Computed values

Within r2SCAN ΔSCF on r2SCAN+rVV10 geometries, an O atom (in C11H20O2; bonded to C, and to Si of the surface; accepting an H bond from O) of reacted 2,2,6,6-tetramethyl-3,5-heptanedione (enol) (turned into C12H23O2 (with CH3 from the slab, on Si)) on a-SiO2 terminated by OSi(CH3)3 (2.1 nm⁻²) and OH (2.1 nm⁻²) (coverage 0.69 per nm²) (remark: not checked against measurements; one small patch, and a learned potential made the glass; the surface is metastable, as it has a lower form; other products may be lower) is found to have a core-level O 1s binding-energy shift (relative to O bonded to C in gaseous Hthd) of -0.45 eV, an initial-state part of the O 1s shift (relative to O bonded to C in gaseous Hthd) of 0.04 eV and a final-state (screening) part of the O 1s shift (relative to O bonded to C in gaseous Hthd) of -0.49 eV.